Simulation summary

| Formula | Case | Method | Remark | Result |
|---|---|---|---|---|
| gas-phase reaction BH2(NMe2) → BH2 + NMe2 | - | a collision-limit estimate on ωB97M-V//PBE0-D3(BJ) | not checked against measurements | upper bound on log10(k∞/s⁻¹) at 200 °C -42.1; upper bound on log10(k∞/s⁻¹) at 300 °C -31.3; upper bound on log10(k∞/s⁻¹) at 400 °C -23.8 |
| gas-phase reaction Pb(OEt)4 → Pb(OEt)3 + OEt | - | a collision-limit estimate on ωB97M(2)//PBE0-D3(BJ) | not checked against measurements | upper bound on log10(k∞/s⁻¹) at 200 °C -1.5; upper bound on log10(k∞/s⁻¹) at 300 °C 2.4; upper bound on log10(k∞/s⁻¹) at 400 °C 5.2 |
| gas-phase reaction Hf(GeH3)Cl3 → HfCl3 + GeH3 | - | a collision-limit estimate on CCSD(T)//PBE0-D3(BJ) | not checked against measurements | upper bound on log10(k∞/s⁻¹) at 200 °C -10.3; upper bound on log10(k∞/s⁻¹) at 300 °C -5.4; upper bound on log10(k∞/s⁻¹) at 400 °C -1.9 |
| gas-phase reaction InHI2 → InHI + I | - | a collision-limit estimate on ωB97M-V//PBE0-D3(BJ) | not checked against measurements | upper bound on log10(k∞/s⁻¹) at 200 °C -12.5; upper bound on log10(k∞/s⁻¹) at 300 °C -7.4; upper bound on log10(k∞/s⁻¹) at 400 °C -3.8 |
| gas-phase reaction PbBr2 → PbBr + Br | - | a collision-limit estimate on r2SCAN-D4//PBE0-D3(BJ) | not checked against measurements; spin-orbit coupling is treated only roughly | upper bound on log10(k∞/s⁻¹) at 200 °C -15.7; upper bound on log10(k∞/s⁻¹) at 300 °C -10.2; upper bound on log10(k∞/s⁻¹) at 400 °C -6.4 |
| gas-phase reaction [Sr(OtBu)2]2 → 2 Sr(OtBu)2 | - | a collision-limit estimate on ωB97M(2)//PBE0-D3(BJ) | not checked against measurements | upper bound on log10(k∞/s⁻¹) at 200 °C -7.2; upper bound on log10(k∞/s⁻¹) at 300 °C -2.0; upper bound on log10(k∞/s⁻¹) at 400 °C 1.5 |
| gas-phase reaction [Zn(CF3)2]2 → 2 Zn(CF3)2 | - | a collision-limit estimate on ωB97M-V//PBE0-D3(BJ) | not checked against measurements; the dimer is a loose pair; at the collision or kT/h limit | upper bound on log10(k∞/s⁻¹) at 300 °C 13.1 |
| the gas-phase reaction AlMe2(dmae) → AlMe2 + dmae | dmae: 2-dimethylaminoethoxo | a collision-limit estimate on CCSD(T)//PBE0-D3(BJ) | not checked against measurements | upper bound on log10(k∞/s⁻¹) at 200 °C -44.2; upper bound on log10(k∞/s⁻¹) at 300 °C -32.9; upper bound on log10(k∞/s⁻¹) at 400 °C -25.0 |
| gas-phase reaction SbH2(OiPr) → SbH2 + OiPr | - | a collision-limit estimate on CCSD(T)//PBE0-D3(BJ) | not checked against measurements | upper bound on log10(k∞/s⁻¹) at 200 °C -12.2; upper bound on log10(k∞/s⁻¹) at 300 °C -6.9; upper bound on log10(k∞/s⁻¹) at 400 °C -3.1 |
| the gas-phase reaction BCpMe2 → BCpMe + Me | - | a collision-limit estimate on r2SCAN-D4//PBE0-D3(BJ) | not checked against measurements | upper bound on log10(k∞/s⁻¹) at 200 °C -22.1; upper bound on log10(k∞/s⁻¹) at 300 °C -15.0; upper bound on log10(k∞/s⁻¹) at 400 °C -10.0 |
| gas-phase reaction Sb(OSiMe3)3 → Sb(OSiMe3)2 + OSiMe3 | - | a collision-limit estimate on CCSD(T)//PBE0-D3(BJ) | not checked against measurements | upper bound on log10(k∞/s⁻¹) at 200 °C -24.1; upper bound on log10(k∞/s⁻¹) at 300 °C -16.2; upper bound on log10(k∞/s⁻¹) at 400 °C -10.7 |
| gas-phase reaction GeF(OH)3 → Ge(OH)3 + F | - | a collision-limit estimate on r2SCAN-D4//PBE0-D3(BJ) | not checked against measurements | upper bound on log10(k∞/s⁻¹) at 200 °C -40.5; upper bound on log10(k∞/s⁻¹) at 300 °C -30.5; upper bound on log10(k∞/s⁻¹) at 400 °C -23.4 |
| gas-phase reaction SnMe3(acac) → SnMe3 + acac | acac: acetylacetonato | a collision-limit estimate on PBE0-D3(BJ) | not checked against measurements | upper bound on log10(k∞/s⁻¹) at 200 °C -13.9; upper bound on log10(k∞/s⁻¹) at 300 °C -8.0; upper bound on log10(k∞/s⁻¹) at 400 °C -3.9 |
| gas-phase reaction TaCl4(OtBu) → TaCl3(OtBu) + Cl | - | a collision-limit estimate on CCSD(T)//PBE0-D3(BJ) | not checked against measurements | upper bound on log10(k∞/s⁻¹) at 200 °C -23.9; upper bound on log10(k∞/s⁻¹) at 300 °C -16.6; upper bound on log10(k∞/s⁻¹) at 400 °C -11.6 |
| gas-phase reaction ZnCl(NEt2) → ZnCl + NEt2 | - | a collision-limit estimate on ωB97M(2)//PBE0-D3(BJ) | not checked against measurements | upper bound on log10(k∞/s⁻¹) at 200 °C -14.3; upper bound on log10(k∞/s⁻¹) at 300 °C -8.5; upper bound on log10(k∞/s⁻¹) at 400 °C -4.5 |
| gas-phase reaction Mn(SiH3)(CO)5 → Mn(SiH3)(CO)4 + CO | - | a collision-limit estimate on ωB97M(2)//PBE0-D3(BJ) | not checked against measurements | upper bound on log10(k∞/s⁻¹) at 200 °C -6.4; upper bound on log10(k∞/s⁻¹) at 300 °C -2.2; upper bound on log10(k∞/s⁻¹) at 400 °C 0.8 |
| gas-phase reaction TeH(tBu) → TeH + tBu | - | a collision-limit estimate on CCSD(T)//PBE0-D3(BJ) | not checked against measurements; spin-orbit coupling is treated only roughly | upper bound on log10(k∞/s⁻¹) at 200 °C -4.5; upper bound on log10(k∞/s⁻¹) at 300 °C -0.6; upper bound on log10(k∞/s⁻¹) at 400 °C 2.2 |
| gas-phase reaction Ga(OH) → Ga + OH | - | a collision-limit estimate on ωB97M-V//PBE0-D3(BJ) | not checked against measurements | upper bound on log10(k∞/s⁻¹) at 200 °C -34.5; upper bound on log10(k∞/s⁻¹) at 300 °C -25.7; upper bound on log10(k∞/s⁻¹) at 400 °C -19.6 |
| gas-phase reaction SnMe3(CH2Ph) → SnMe3 + CH2Ph | - | a collision-limit estimate on ωB97M(2)//PBE0-D3(BJ) | not checked against measurements | upper bound on log10(k∞/s⁻¹) at 200 °C -8.7; upper bound on log10(k∞/s⁻¹) at 300 °C -3.8; upper bound on log10(k∞/s⁻¹) at 400 °C -0.3 |
| gas-phase reaction ZnMe(NHiPr) → ZnMe + NHiPr | - | a collision-limit estimate on ωB97M(2)//PBE0-D3(BJ) | not checked against measurements | upper bound on log10(k∞/s⁻¹) at 200 °C -19.1; upper bound on log10(k∞/s⁻¹) at 300 °C -12.5; upper bound on log10(k∞/s⁻¹) at 400 °C -8.0 |
| gas-phase reaction TaO(NEtMe)3 → TaO(NEtMe)2 + NEtMe | - | a collision-limit estimate on CCSD(T)//PBE0-D3(BJ) | not checked against measurements | upper bound on log10(k∞/s⁻¹) at 200 °C -21.8; upper bound on log10(k∞/s⁻¹) at 300 °C -14.3; upper bound on log10(k∞/s⁻¹) at 400 °C -9.1 |
| the gas-phase reaction [LuI3]2 → 2 LuI3 | - | a collision-limit estimate on r2SCAN-D4//PBE0-D3(BJ) | not checked against measurements | upper bound on log10(k∞/s⁻¹) at 200 °C -3.2; upper bound on log10(k∞/s⁻¹) at 300 °C 0.7; upper bound on log10(k∞/s⁻¹) at 400 °C 3.5 |
| the gas-phase reaction Ta(NMe2)3 → Ta(NMe2)2 + NMe2 | - | a collision-limit estimate on PBE0-D3(BJ) | not checked against measurements | upper bound on log10(k∞/s⁻¹) at 200 °C -18.9; upper bound on log10(k∞/s⁻¹) at 300 °C -12.2; upper bound on log10(k∞/s⁻¹) at 400 °C -7.5 |
| gas-phase reaction ScCl2(SMe) → ScCl2 + SMe | - | a collision-limit estimate on CCSD(T)//PBE0-D3(BJ) | not checked against measurements | upper bound on log10(k∞/s⁻¹) at 200 °C -21.6; upper bound on log10(k∞/s⁻¹) at 300 °C -14.7; upper bound on log10(k∞/s⁻¹) at 400 °C -9.8 |
| the gas-phase reaction MoO(NEtMe)4 → MoO(NEtMe)3 + NEtMe | - | a collision-limit estimate on ωB97M(2)//PBE0-D3(BJ) | not checked against measurements | upper bound on log10(k∞/s⁻¹) at 200 °C 2.8; upper bound on log10(k∞/s⁻¹) at 300 °C 6.0; upper bound on log10(k∞/s⁻¹) at 400 °C 8.3 |
| gas-phase reaction Ru(PF3)3 → Ru(PF3)2 + PF3 | - | a collision-limit estimate on ωB97M-V//PBE0-D3(BJ) | not checked against measurements; a ground state's spin is unsure | upper bound on log10(k∞/s⁻¹) at 200 °C 1.7; upper bound on log10(k∞/s⁻¹) at 300 °C 4.7; upper bound on log10(k∞/s⁻¹) at 400 °C 6.8 |
| gas-phase reaction NHI2 → NHI + I | - | a collision-limit estimate on ωB97M-V//PBE0-D3(BJ) | not checked against measurements | upper bound on log10(k∞/s⁻¹) at 200 °C 2.3; upper bound on log10(k∞/s⁻¹) at 300 °C 4.8; upper bound on log10(k∞/s⁻¹) at 400 °C 6.5 |
| gas-phase reaction TaF4(NEt2) → TaF3(NEt2) + F | - | a collision-limit estimate on r2SCAN-D4//PBE0-D3(BJ) | not checked against measurements | upper bound on log10(k∞/s⁻¹) at 200 °C -47.3; upper bound on log10(k∞/s⁻¹) at 300 °C -35.9; upper bound on log10(k∞/s⁻¹) at 400 °C -27.9 |
| gas-phase reaction WFCl5 → WFCl4 + Cl | - | a collision-limit estimate on r2SCAN-D4//PBE0-D3(BJ) | not checked against measurements | upper bound on log10(k∞/s⁻¹) at 200 °C -10.1; upper bound on log10(k∞/s⁻¹) at 300 °C -5.3; upper bound on log10(k∞/s⁻¹) at 400 °C -1.9 |
| the gas-phase reaction TaCl4(NC4H8) → TaCl4 + NC4H8 | NC4H8: pyrrolidino | a collision-limit estimate on r2SCAN-D4//PBE0-D3(BJ) | not checked against measurements | upper bound on log10(k∞/s⁻¹) at 200 °C -13.2; upper bound on log10(k∞/s⁻¹) at 300 °C -7.4; upper bound on log10(k∞/s⁻¹) at 400 °C -3.4 |
| gas-phase reaction IrCp(CO)(PEt3) → IrCp(PEt3) + CO | - | a collision-limit estimate on r2SCAN-D4//PBE0-D3(BJ) | not checked against measurements; a species has a lower, rearranged form | upper bound on log10(k∞/s⁻¹) at 200 °C -16.5; upper bound on log10(k∞/s⁻¹) at 300 °C -10.2; upper bound on log10(k∞/s⁻¹) at 400 °C -5.8 |
| gas-phase reaction Lu(NEt2)3 → Lu(NEt2)2 + NEt2 | - | a collision-limit estimate on ωB97M-V//PBE0-D3(BJ) | not checked against measurements | upper bound on log10(k∞/s⁻¹) at 200 °C -19.5; upper bound on log10(k∞/s⁻¹) at 300 °C -12.5; upper bound on log10(k∞/s⁻¹) at 400 °C -7.6 |